DFT results

r2SCAN shifted to the HSE06 gap run on RaSr4Ti5O15 (P4/mmm) finished: onset of direct absorption at 1 per μm = 3.51 eV, computed onset above band gap = 0.23 eV, onset of direct absorption at 10 per μm = 3.95 eV, direct absorption at 589 nm = 0.00 per μm, efficiency of an ideal solar cell 0.5 μm thick by direct absorption = 1.1 %
r2SCAN run on FeRu3Ga2 (P4/mmm) finished: bulk modulus = 230 GPa
r2SCAN+rVV10 run on Ba2AgBi3 (Pmm2) finished: shear modulus = 7.2 GPa, Young's modulus = 20.4 GPa, Poisson ratio = 0.40, density = 7.64 g/cm³, hydrostatic bulk modulus = 32.9 GPa, universal anisotropy index = 19
r2SCAN run on MnRh4Al3 (Pmmm) finished: magnetisation = 0.50 T, spin polarisation at Fermi level = 23 %
r2SCAN+rVV10 run on Y2AgTe (Cmcm) finished: unscreened plasma energy of free electrons = 2.77 eV, least unscreened plasma energy over polarisations = 1.64 eV, lowest plasmon = 14.14 eV, plasmonic quality −ε1/ε2 at 633 nm = 0.32, sunlight absorbed by an opaque piece = 51 %, daylight through a 10 nm film = 57 %
r2SCAN run on YMgNi4 (F-43m) finished: elastic constant (C11) = 203 GPa, elastic constant (C12) = 99.8 GPa, elastic constant (C44) = 71.7 GPa
r2SCAN+rVV10 shifted to the HSE06 gap run on CsLaMnS3 (Cmcm) finished: refractive index at long wavelengths = 2.12, electronic permittivity = 4.49, refractive index at 589 nm = 2.21, birefringence at long wavelengths = 0.152, birefringence at 589 nm = 0.193, Abbe number = 15
r2SCAN run on Ta2Ni9Ir (P-1), 193Ir Mössbauer spectrum finished: isomer shift against Ir metal (Ir) = 1.31 mm/s
r2SCAN run on Ca2CeTaN4 (P2/m) finished: resistivity times mean free path along worst axis = 32.8 ×10⁻¹⁶ Ω m²
r2SCAN+rVV10 run on C10H10N4O2 (C2/c) finished: electron effective mass = 7.70 electron masses
r2SCAN run on Mg3Pd12In (P4/mmm) finished: reflectance (450 nm) = 62 %, reflectance (550 nm) = 58 %, reflectance (633 nm) = 59 %, reflectance (650 nm) = 59 %
r2SCAN run on Sc7Ni2Te2 (Imm2) finished: volume = 21.5 Å³ per atom